Simulation summary

GGA-PBEsol run on As1 Ir1 P1 Pb1 (P3m1, trigonal), ε_biax = -2% in the (0001) plane finished: volume = 23.3 Å³/atom
GGA-PBEsol run on As1 Ga1 In1 P1 (Pmm2, orthorhombic) finished: volume = 24.0 Å³/atom